Calculated properties

At the PBE+D3(BJ) level, BiSbTe3 (space group P2/m) shows a G_VRH of 24.02 GPa and a Young's modulus (Voigt–Reuss–Hill average) of 59.45 GPa.

At the MACE-MPA-0 (machine-learned potential) level, La2PtAuAl6 (space group Cm) shows a G_VRH of 46.13 GPa, a Young's modulus (Voigt–Reuss–Hill average) of 117.6 GPa, a VRH Poisson's ratio of 0.275, a longitudinal sound velocity v_l (polycrystalline) of 4.719 km s⁻¹, a v_t (polycrystal) of 2.630 km s⁻¹ and an elastic-constant Debye temperature T_D of 317.5 K.

According to PBE+D3(BJ), ordered Sb2Se1.5S1.5 (space group P2/m) has a G_VRH of 25.44 GPa, a Young's modulus (Voigt–Reuss–Hill average) of 62.63 GPa, a largest normal-mode wavenumber at the simulation cell's Brillouin-zone center of 262.4 cm⁻¹ and a VRH Poisson's ratio of 0.231.

According to r²SCAN+D3(BJ), Zn4Se2STe (space group Pm) has a G_VRH of 30.49 GPa, a Young's modulus (Voigt–Reuss–Hill average) of 79.33 GPa, a largest normal-mode wavenumber at the simulation cell's Brillouin-zone center of 299.0 cm⁻¹, an energy relative to the composition-weighted average of Zn4Se3Te and Zn4S3Te in their Amm2 forms of 3.303 meV atom⁻¹, a VRH Poisson's ratio of 0.301 and a longitudinal sound velocity v_l (polycrystalline) of 4.500 km s⁻¹.

At the rigid-ion Morse (force field) level, MgGeO3 (space group R32) shows a G_VRH of 96.63 GPa, a Young's modulus (Voigt–Reuss–Hill average) of 249.2 GPa, an elastic stiffness coefficient c11 of 326.7 GPa, an elastic stiffness coefficient c12 of 139.2 GPa, an elastic stiffness coefficient c13 of 110.9 GPa and an elastic stiffness coefficient c33 of 401.6 GPa.

At the DFT (PBEsol) level, Ga2In2As2SbP (space group Pm) (remark: doubtful) shows a G_VRH of 31.82 GPa, a Young's modulus (Voigt–Reuss–Hill average) of 80.95 GPa, a VRH Poisson's ratio of 0.272, an empirically predicted hardness H_V of 4.805 GPa, a longitudinal sound velocity v_l (polycrystalline) of 4.356 km s⁻¹ and a v_t (polycrystal) of 2.438 km s⁻¹.

According to MACE-MPA-0 (machine-learned potential), SnTiCdZnO6 (space group R3) has a G_VRH of 38.24 GPa, a Young's modulus (Voigt–Reuss–Hill average) of 96.14 GPa, an elastic stiffness coefficient c11 of 229.2 GPa, an elastic stiffness coefficient c12 of 99.23 GPa, an elastic stiffness coefficient c13 of 26.27 GPa and an elastic stiffness coefficient c33 of 44.45 GPa.

According to PET-OMAD-S (machine-learned potential), PtTiSiGe (space group Pmn21) has a G_VRH of 47.46 GPa, a Young's modulus (Voigt–Reuss–Hill average) of 128.4 GPa, a VRH Poisson's ratio of 0.353, a longitudinal sound velocity v_l (polycrystalline) of 4.788 km s⁻¹, a v_t (polycrystal) of 2.282 km s⁻¹ and an elastic-constant Debye temperature T_D of 305.5 K.

At the PET-OMat-S (machine-learned potential) level, Bi2TeSe (space group R-3m) shows a G_VRH of 15.10 GPa, a Young's modulus (Voigt–Reuss–Hill average) of 40.93 GPa, an elastic stiffness coefficient c11 of 86.33 GPa, an elastic stiffness coefficient c12 of 53.27 GPa, an elastic stiffness coefficient c13 of 36.47 GPa and an elastic stiffness coefficient c33 of 43.73 GPa.

According to MACE-MPA-0 (machine-learned potential), Al2Fe4NbTa (space group R-3m) has a G_VRH of 125.5 GPa, a Young's modulus (Voigt–Reuss–Hill average) of 321.0 GPa, an elastic stiffness coefficient c11 of 418.4 GPa, an elastic stiffness coefficient c12 of 160.4 GPa, an elastic stiffness coefficient c13 of 150.1 GPa and an elastic stiffness coefficient c33 of 423.6 GPa.

At the PET-MAD-S 1.6 (machine-learned potential) level, Cd2RbCsF6 (space group Fm-3m) shows a G_VRH of 26.99 GPa, a Young's modulus (Voigt–Reuss–Hill average) of 70.90 GPa, a largest normal-mode wavenumber at the simulation cell's Brillouin-zone center of 490.1 cm⁻¹, a VRH Poisson's ratio of 0.314, a longitudinal sound velocity v_l (polycrystalline) of 4.338 km s⁻¹ and a v_t (polycrystal) of 2.261 km s⁻¹.

At the EAM (force field) level, AuCoZr4 (space group I422) shows a G_VRH of 12.95 GPa, a Young's modulus (Voigt–Reuss–Hill average) of 37.47 GPa, an elastic stiffness coefficient c11 of 125.5 GPa, an elastic stiffness coefficient c12 of 124.4 GPa, an elastic stiffness coefficient c13 of 100.7 GPa and an elastic stiffness coefficient c33 of 157.7 GPa.

According to DFT-LDA, zinc-blende SnC (space group F-43m) has a G_VRH of 91.78 GPa, a Young's modulus (Voigt–Reuss–Hill average) of 226.8 GPa, an elastic stiffness coefficient c11 of 221.4 GPa, an elastic stiffness coefficient c12 of 103.9 GPa, an elastic stiffness coefficient c44 of 123.7 GPa and a largest normal-mode wavenumber at the simulation cell's Brillouin-zone center of 644.9 cm⁻¹.

According to r2SCAN meta-GGA, GaInS3 (space group R3c) has a G_VRH of 26.21 GPa, a Young's modulus (Voigt–Reuss–Hill average) of 71.43 GPa, an elastic stiffness coefficient c11 of 142.3 GPa, an elastic stiffness coefficient c12 of 83.01 GPa, an elastic stiffness coefficient c13 of 50.44 GPa and an elastic stiffness coefficient c33 of 133.3 GPa.

According to GFN1-xTB (tight binding), ordered AgI0.75Br0.25 (space group Pm-3m) has a G_VRH of 15.12 GPa, a Young's modulus (Voigt–Reuss–Hill average) of 41.77 GPa, a largest normal-mode wavenumber at the simulation cell's Brillouin-zone center of 122.2 cm⁻¹, an energy relative to the composition-weighted average of AgBr and AgI in their Fm-3m forms of -4.957 meV atom⁻¹, a VRH Poisson's ratio of 0.382 and a longitudinal sound velocity v_l (polycrystalline) of 3.454 km s⁻¹.

According to MACE-MPA-0 (machine-learned potential), In3PAsSb (space group P3m1) has a G_VRH of 18.85 GPa, a Young's modulus (Voigt–Reuss–Hill average) of 50.15 GPa, an elastic stiffness coefficient c11 of 80.51 GPa, an elastic stiffness coefficient c12 of 36.33 GPa, an elastic stiffness coefficient c13 of 31.37 GPa and an elastic stiffness coefficient c33 of 84.83 GPa.